Computed values

## bare Ru(0001), C atom (in C9H15Pt; bonded to H, 2 C and Pt, and to Ru of the surface; C-C 1.46 to 1.48 Å, C-Pt 2.41 Å, C-surface Ru 2.32 Å; one of 2 alike) of the adsorbed product of the step Pt(MeCp)Me3 → C9H15Pt* + H* (Pt(MeCp)Me3 dissociates at a C-H bond of the ring's methyl), coverage 0.99 per nm²
PBEsol ΔSCF on r2SCAN+rVV10 geometries results
remark: not checked against measurements; the product may have lower forms
core-level C 1s binding-energy shift (relative to C bonded to H, 2 C and Pt in gaseous Pt(MeCp)Me3, C-C 1.43 Å, C-Pt 2.33 Å, after adding the adsorbate-free surface's work function): 0.14 eV